Compound; Space group; Case; Method; Remark; Result
IrPS; P213; -; hybrid DFT (HSE06); without LO-TO splitting; highest-frequency Γ mode without LO–TO splitting 493 cm-1
WPd₃; I4/mmm; at 5 gigapascals; DFT (PBEsol); -; "N(E) within ~0.2 eV of EF 0.638 states/eV per atom; Fermi-surface average of vF 3.976 10⁵ m/s"